{"compound": "vacuum-separated Hf₀.₅Zr₀.₅O₂ (111) slab containing 5 cation layers and constructed from the monoclinic structure (space group P21/c)", "system": "Hf and Zr in alternate planes, with 1 × (3 O replaced by 2 N) on each face per 49 Å² cell", "method": "r2SCAN+rVV10", "remark": "not checked against measurements; the k-mesh can miss a band edge", "IE (higher-E_vac face) [eV]": 6.17, "ionization energy of the surface with the lower vacuum level [eV]": 6.09, "electron affinity of the surface with the higher vacuum level [eV]": 2.42, "E_vac − E_CBM on the side where the vacuum level is lower [eV]": 2.34, "calculated band gap Eg (counting any surface states) [eV]": 3.8}
{"compound": "(101̄0) slab in vacuum with 6 cation layers cleaved from bulk wurtzite ZnO (space group P6_3mc)", "system": "at +2% biaxial strain, bare", "method": "r2SCAN+rVV10", "remark": "the same calculation in HSE06 missed its lab check; the k-mesh can miss a band edge", "average bulk-referenced IP of the two surfaces [eV]": 6.13}
{"compound": "freestanding (110)-oriented rutile GeO₂ (P42/mnm) film 4 cation layers thick", "system": "2×1 cell, with 5 H2O taken up on each face per 36 Å² cell", "method": "one-shot HSE06 on r2SCAN+rVV10 orbitals and geometries", "remark": "not checked against measurements; some molecules are loosely bound and turn easily; sensitive to the arrangement of H; the k-mesh can miss a band edge", "IP (average of both sides) [eV]": 6.55, "χ (mean of both faces) [eV]": 2.42, "calculated band gap Eg (counting any surface states) [eV]": 4.1}
{"compound": "unsupported (001) nanosheet comprising 7 cationic layers of t-ZrO₂ (P42/nmc)", "system": "indexed on a 3.6 × 3.6 × 5.2 Å cell, bare", "method": "HSE06 on r2SCAN+rVV10 geometries", "remark": "this method missed its lab check; the k-mesh can miss a band edge", "average bulk-referenced IP of the two surfaces [eV]": 8.88}
{"compound": "unsupported (101) nanosheet comprising 8 cationic layers of orthorhombic Pca21-HfO₂", "system": "polar axis c, with 3 HF taken up on each face per 36 Å² cell", "method": "r2SCAN+rVV10", "remark": "not checked against measurements; it may have no barrier to the lower form; sensitive to the arrangement of H; only metastable; the k-mesh can miss a band edge", "ionization potential of the positively poled surface [eV]": 6.10, "ionization energy of the negative polar surface [eV]": 8.16, "electron affinity (EA) on the face with positive polarisation charge [eV]": 2.26, "electron affinity (negative polarization face) [eV]": 4.32, "calculated band gap Eg (counting any surface states) [eV]": 3.8}
{"compound": "unsupported (111) thin film of brookite-phase TiO₂ with 5 cation layers", "system": "indexed on a 9.2 × 5.4 × 5.1 Å cell, bare", "method": "r2SCAN+rVV10", "remark": "not checked against measurements; the k-mesh can miss a band edge", "IP (average of both sides) [eV]": 7.61, "χ (mean of both faces) [eV]": 4.79, "calculated band gap Eg (counting any surface states) [eV]": 2.8}
{"compound": "freestanding (001)-oriented rutile SnO₂ (P42/mnm) film 7 cation layers thick", "system": "bare", "method": "r2SCAN+rVV10", "remark": "the same calculation in HSE06 missed its lab check; the k-mesh can miss a band edge", "average bulk-referenced IP of the two surfaces [eV]": 6.64}